HgMgS2 (P3m1) (-1% uniaxial strain along [0001]) was studied in GGA-PBE, where its frequency of the lowest Γ-point optical mode (negative values denote imaginary frequencies) equals 47.39 cm^-1.
Within SevenNet-0+D3(BJ) (machine-learned potential), tetragonal SnO2 (tin dioxide) (I4_1/amd) (in the TiO2 lattice) is found to have a frequency of the lowest Γ-point optical mode (negative values denote imaginary frequencies) of 50.27 cm^-1.
Within vdW-DF-C09, NbS2 (P-3m1) is found to have a frequency of the lowest Γ-point optical mode (negative values denote imaginary frequencies) of 228.3 cm^-1.
rhombohedral CsICl2 (cesium dichloroiodide) (R-3m) (+4.5% [0001]/[1-100] shear strain) was studied in r²SCAN, where its frequency of the lowest Γ-point optical mode (negative values denote imaginary frequencies) equals 45.84 cm^-1.
Within GGA-PBEsol, ScCu2 (I4/mmm) is found to have a frequency of the lowest Γ-point optical mode (negative values denote imaginary frequencies) of 164.4 cm^-1.
A two-dimensional (2D) nanosheet of S4TaW (uniaxial strain εyy = +1.5%, y in-plane and ⊥ shortest lattice vector) was studied in MACE-MPA-0 (machine-learned potential), where its frequency of the lowest Γ-point optical mode (negative values denote imaginary frequencies) equals 82.83 cm^-1.
tetragonal ordered Cd0.25Mg0.25Zn0.5Se (P-42m) ((110) biaxial strain, ε∥ = +2.4%, ε⊥ = 0) was studied in GGA-PBE, where its frequency of the lowest Γ-point optical mode (negative values denote imaginary frequencies) equals 59.88 cm^-1.
Within PET-MAD-S 1.6 (machine-learned potential), tetragonal CuS (copper(II) sulfide) (P4_2/mmc) is found to have a frequency of the lowest Γ-point optical mode (negative values denote imaginary frequencies) of 133.8 cm^-1.
Within SevenNet-l3i5+D3(BJ) (machine-learned potential), tetradymite-type Sb2SeTe2 (+1% (0001) biaxial strain) is found to have a frequency of the lowest Γ-point optical mode (negative values denote imaginary frequencies) of 42.82 cm^-1.
monoclinic ordered Sn0.5Si0.5O2 (C2) was studied in SevenNet-0 (machine-learned potential), where its frequency of the lowest Γ-point optical mode (negative values denote imaginary frequencies) equals 16.53 cm^-1.
Within GGA-PBE, TiSiC2 (P63mc) (-1% biaxial strain in the (0001) plane) is found to have a frequency of the lowest Γ-point optical mode (negative values denote imaginary frequencies) of 94.74 cm^-1.
Within MACE-MPA-0 (machine-learned potential), a two-dimensional (2D) nanosheet of ordered W0.5Mo0.5Se2 (ε_biax = +1% in plane) is found to have a frequency of the lowest Γ-point optical mode (negative values denote imaginary frequencies) of 100.9 cm^-1.
Within PET-OMAD-S (machine-learned potential), KNbSe2 (P63/mmc) (-1% biaxial strain in the (0001) plane) is found to have a frequency of the lowest Γ-point optical mode (negative values denote imaginary frequencies) of 39.86 cm^-1.
Within PW91, Zn2SeTe (P3m1) is found to have a frequency of the lowest Γ-point optical mode (negative values denote imaginary frequencies) of 43.05 cm^-1.
GeBiSbSe4 (I-4m2) was studied in PET-MAD-S 1.6 (machine-learned potential), where its frequency of the lowest Γ-point optical mode (negative values denote imaginary frequencies) equals -132.4 cm^-1.
NaCl-type scandium bismuthide (uniaxially strained by +1% along [111]) was studied in GGA-PBEsol, where its frequency of the lowest Γ-point optical mode (negative values denote imaginary frequencies) equals 194.9 cm^-1.
Within MACE-MPA-0 (machine-learned potential), In2CTe (R3m) (-1% biaxial strain in the (0001) plane) is found to have a frequency of the lowest Γ-point optical mode (negative values denote imaginary frequencies) of 46.98 cm^-1.
Within MACE-MPA-0+D3(BJ) (machine-learned potential), hexagonal ordered In0.5Ga0.5S (P-6m2) is found to have a frequency of the lowest Γ-point optical mode (negative values denote imaginary frequencies) of 25.11 cm^-1.
wurtzite indium nitride was studied in PBE+D3, where its frequency of the lowest Γ-point optical mode (negative values denote imaginary frequencies) equals 82.07 cm^-1.
A two-dimensional (2D) nanosheet of BiSb3SeTe5 was studied in PET-OMAD-S (machine-learned potential), where its frequency of the lowest Γ-point optical mode (negative values denote imaginary frequencies) equals 28.82 cm^-1.
Within PBEsol+D3(BJ), cubic Au4OS (P-43m) is found to have a frequency of the lowest Γ-point optical mode (negative values denote imaginary frequencies) of 14.24 cm^-1.
CeOTe (F-43m) was studied in r2SCAN+D3(BJ), where its frequency of the lowest Γ-point optical mode (negative values denote imaginary frequencies) equals -115.9 cm^-1.
NaCsGeF6 (F-43m) (on the lattice of NaTlGeF6) was studied in GGA-PBEsol, where its frequency of the lowest Γ-point optical mode (negative values denote imaginary frequencies) equals 100.1 cm^-1.
Within r²SCAN, hexagonal PbSe2Ta (P-6m2) (uniaxially strained by -3% along [11-20]) is found to have a frequency of the lowest Γ-point optical mode (negative values denote imaginary frequencies) of 21.79 cm^-1.